Calculations on hafnium(IV) silicate (HfSiO$_{4}$) (Cmmm, orthorhombic) with revPBE yield a lowest optical phonon frequency at Γ (imaginary shown as negative) of 140.5 1/cm. With PET-MAD-S 1.6 (machine-learned potential), we obtain for HgPbBi2 (P3m1) a lowest optical phonon frequency at Γ (imaginary shown as negative) of 18.23 1/cm. Calculations on SiGe (P-6m2) (-1% uniaxial strain along [11-20]) with Tersoff (force field) yield a lowest optical phonon frequency at Γ (imaginary shown as negative) of 125.8 1/cm. Calculations on AlGaInP$_{3}$ (P3m1, trigonal) (-2% biaxial strain in the (0001) plane) with DFT-PBEsol yield a lowest optical phonon frequency at Γ (imaginary shown as negative) of 57.42 1/cm. Calculations on Cu$_{6}$SbAsS$_{8}$ (Pm, monoclinic) with PET-OMAD-S (machine-learned potential) yield a lowest optical phonon frequency at Γ (imaginary shown as negative) of 52.57 1/cm. With DFT-PBE, we obtain for a sheet of ordered GeS$_{0.5}$Se$_{0.5}$ (+1% biaxial strain in its plane) (remark: doubtful: it relaxed to a cell whose proportions differ from the given one's by over 8%) a lowest optical phonon frequency at Γ (imaginary shown as negative) of 78.66 1/cm. With DFT (LDA), we obtain for Al2PAs (R3m) a lowest optical phonon frequency at Γ (imaginary shown as negative) of 89.20 1/cm. With WC, we obtain for alpha-lithium aluminium oxide a lowest optical phonon frequency at Γ (imaginary shown as negative) of 268.9 1/cm. Calculations on NbScSr$_{2}$O$_{6}$ (Amm2, orthorhombic) with MACE-MPA-0 (machine-learned potential) yield a lowest optical phonon frequency at Γ (imaginary shown as negative) of 53.15 1/cm. With PET-OMat-S (machine-learned potential), we obtain for barium monosulfide (BaS) (P6$_{3}$/mmc, hexagonal) (+2.4% uniaxial strain along [1-100], other dimensions held) a lowest optical phonon frequency at Γ (imaginary shown as negative) of 38.21 1/cm. With PET-OMat-S (machine-learned potential), we obtain for ZnCoFe$_{2}$ (P4/mmm, tetragonal) a lowest optical phonon frequency at Γ (imaginary shown as negative) of 168.1 1/cm. With SevenNet-0 (machine-learned potential), we obtain for Fe$_{4}$SrKAs$_{4}$ (C2/m, monoclinic) a lowest optical phonon frequency at Γ (imaginary shown as negative) of 65.23 1/cm.